With ωB97X-D3(BJ), we obtain for the product complex in the Rh(SiH3)(PF3)2 + SiH3Cl silylation channel of the gas-phase RhCl(PF3)2 + Si2H6 reaction (total electron spin 0) a P-Si Mayer bond order (extra bond between the reactants) of 0.13 and a Hirshfeld group charge Q of the atoms originating from the first reactant of 0.13 e.